Simulation summary

WC-type RuB, Zn_Ru, 12.5% Zn doping by rev-vdW-DF2 -> density of states within about 0.4 eV of the Fermi level 0.253 states/eV per atom